DFT results

La2Zr2GeO9 [C2/m] was studied in GW (G0W0 from r2SCAN), where its calculated largest energy gap near the Fermi level equals 6.031 eV and its calculated energy of the lowest unoccupied state relative to the highest occupied state equals 6.031 eV.
Within PET-OMAD-S (machine-learned potential), LaGa2Al4 [Cmmm] is found to have an enthalpy of formation of -0.24 eV/atom.
WMo5Co7 [R3m] was studied in r²SCAN, where its electronic density of states near the Fermi level (within about 0.4 eV) equals 1.056 states/eV per atom, its spin polarization near EF equals -21.58 % and its max. atomic spin moment ms equals 1.868 Bohr magnetons.
Neutral C in an interstitial position in Ba8Sr6Ir [R-3] (30-atom supercell, referenced to the pure elements) was studied in r2SCAN+SOC (remark: doubtful: it includes the strain energy of another functional's geometry), where its formation enthalpy equals 0.89 eV.
MnAlSi [I4mm] was studied in TPSSh, where its calculated VBM–CBM gap equals 1.49 eV.
MnZnF4(010) surface [P2_1/c] (thickness t = 4.8 Å) was studied in SOGGA (remark: not the ground state), where its max. atomic spin moment ms equals 4.530 Bohr magnetons.
Ti3MoRh(001) surface [Cmcm] (thickness t = 4.4 Å) was studied in HSE12s, where its electronic density of states near the Fermi level (within about 0.2 eV) equals 0.681 states/eV per atom.
Neutral H in an interstitial position in NaAg2AlF6 [R-3] (30-atom supercell, referenced to the pure elements) was studied in HSE06 (remark: doubtful: it includes the strain energy of another functional's geometry), where its formation enthalpy equals 2.08 eV.
A N-on-O substitution (site 2 of 2) in Sc2VAlO6 [R3] (with 16.7% nitrogen) was studied in r2SCAN+D3(BJ)-ATM, where its total magnetic moment per cell equals 1 Bohr magnetons and its max. atomic spin moment ms equals 0.813 Bohr magnetons.
Within SOGGA, Nb2WVS8 [Pmm2] is found to have a calculated VBM–CBM gap of 0.00 eV.
A neutral Ti vacancy (site 1 of 2) in Ti4InGeC2 [P-6m2] (periodic cell with 32 atoms) was studied in HISS (remark: doubtful: the average over energy may be far from the value at the Fermi level itself, and can even change the other way), where its electronic density of states near the Fermi level (within about 0.4 eV) equals 0.282 states/eV per atom.
Y5ScN6(010) surface [C2/m] (thickness t = 5.1 Å) was studied in r²SCAN, where its mean nearest-neighbour distance equals 2.310 Å, its separation of the film's two opposite outermost atomic planes equals 3.234 Å and its shortest interatomic distance equals 2.252 Å.
Within RS-DDH, a neutral native S interstitial in PbCd5S6 [Pm] (periodic cell with 24 atoms) is found to have a calculated largest energy gap near the Fermi level of 1.921 eV and a calculated energy of the lowest unoccupied state relative to the highest occupied state of 1.921 eV.
Neutral Cu on the S site in KCuS [P6_3/mmc] (periodic cell with 24 atoms) was studied in PBEsol (remark: doubtful), where its total magnetic moment per cell equals 0.116 Bohr magnetons and its max. atomic spin moment ms equals 0.014 Bohr magnetons.
NbTeS [P2/m] was studied in r2SCAN+D3(BJ), where its calculated VBM–CBM gap equals 0.00 eV.
Within SevenNet-l3i5 (machine-learned potential), NbW2Cu2Al4 [C2/m] is found to have a Hill shear modulus of 54.52 GPa, a VRH Young's modulus of 148.3 GPa, an ω_max(Γ) of the simulation cell of 377.1 cm-1, a polycrystalline Poisson's ratio ν (Hill average) of 0.360, a vL (polycrystal) of 5.368 km s⁻¹ and a transverse wave speed cT in a polycrystalline solid of 2.512 km s⁻¹.